First-principles data

Si(110) with an overlayer of SiO₂, Si atom (bonded to 3 Si at 2.35 to 2.42 Å; 2.1 Å from the defect's centre; 4.9 Å into the Si from the interface) at a Si vacancy (charge -2; 4.8 Å into the Si from the interface) in a stack / HSE06 ΔSCF (remark: atoms' shifts narrowly missed their lab check; one small model of the interface; the frozen core made Si's shifts 12% too large in test molecules) / core-level Si 2p binding-energy shift (relative to the mean line inside the Si without the defect) -1.03 eV